DFT results

the Ti-terminated C49 TiSi2(010) / 4 atomic planes of hcp Ru(0001) / Ti-terminated C49 TiSi2(010) junction (listed from the bottom up, matched at 6:12:6 surface cells, strained by up to 2.4%, each crystal's close-packed rows turned from the last one's by 13° then 13°) was studied in r²SCAN + Landauer transport (remark: this method missed its lab check on sharp joins of pure metals; an idealized interface), where its specific resistance equals 11.4 fΩ m², its mean electron reflection probability equals 71.2 % and its Landauer conductance per area equals 0.06233 ×10¹⁵ S/m².